DFT results

Task: estimate the r²SCAN result for ScMnPt2 in I4/mmm.
Answer: Bader volume averaged over Sc sites 9.5 Å³, Bader volume averaged over Mn sites 11.4 Å³ and Bader volume averaged over Pt sites 21.8 Å³

Task: estimate the r²SCAN result for AgSnGe2Se4 in Fmm2.
Answer: Bader volume averaged over Ag sites 19.5 Å³, Bader volume averaged over Sn sites 20.4 Å³, Bader volume averaged over Ge sites 18.8 Å³ and Bader volume averaged over Se sites 26.9 Å³

Task: estimate the r²SCAN+rVV10 result for Ag5AuTe6 in C2/m.
Answer: Bader volume averaged over Ag sites 19.5 Å³, Bader volume averaged over Au sites 21.6 Å³ and Bader volume averaged over Te sites 28.7 Å³

Q: What does r²SCAN give for AuGa2 in Fm-3m?
A: The Bader volume averaged over Au sites is 24.5 Å³ and the Bader volume averaged over Ga sites is 16.1 Å³.

Q: What does r²SCAN give for Mg2Ir3PtSi4 in P-4m2?
A: The Bader volume averaged over Mg sites is 6.2 Å³, the Bader volume averaged over Pt sites is 21.8 Å³, the Bader volume averaged over Ir sites is 27.1 Å³ and the Bader volume averaged over Si sites is 10.6 Å³.

Task: estimate the r²SCAN result for Au4Al in P213.
Answer: Bader volume averaged over Au sites 19.7 Å³ and Bader volume averaged over Al sites 6.3 Å³

Task: estimate the r²SCAN result for MgPt in P4/mmm.
Answer: Bader volume averaged over Mg sites 5.1 Å³ and Bader volume averaged over Pt sites 25.8 Å³

Q: What does r²SCAN+rVV10 give for Ca3TeSe2 in P-3m1?
A: The Bader volume averaged over Ca sites is 14.1 Å³, the Bader volume averaged over Te sites is 45.9 Å³ and the Bader volume averaged over Se sites is 39.1 Å³.

Task: estimate the r²SCAN result for Sc6Mg5Bi in Cmmm.
Answer: Bader volume averaged over Sc sites 17.7 Å³, Bader volume averaged over Mg sites 25.6 Å³ and Bader volume averaged over Bi sites 44.2 Å³

Task: estimate the r²SCAN result for TiCoGe in P-62m.
Answer: Bader volume averaged over Ti sites 10.1 Å³, Bader volume averaged over Co sites 13.4 Å³ and Bader volume averaged over Ge sites 17.5 Å³

Task: estimate the r²SCAN result for (NH4)2NaAlF6 in Fm-3m.
Answer: Bader volume averaged over Na sites 8.7 Å³, Bader volume averaged over Al sites 3.0 Å³, Bader volume averaged over N sites 14.5 Å³, Bader volume averaged over H sites 2.1 Å³ and Bader volume averaged over F sites 14.8 Å³

Task: estimate the r²SCAN result for Mg3AgIn in Pm-3m.
Answer: Bader volume averaged over Mg sites 8.2 Å³, Bader volume averaged over Ag sites 39.0 Å³ and Bader volume averaged over In sites 41.7 Å³